tetragonal SrCaF4 (space group P4/nmm) by PET-MAD-S 1.6 (machine-learned potential) -> frequency of the lowest Γ-point optical mode (negative values denote imaginary frequencies) 82.47 cm⁻¹